r²SCAN gives YAu2 (space group Cmcm) an electric field gradient Vzz at Y of -1.20 ×10²¹ V/m² and a η of the EFG at Y of 0.80.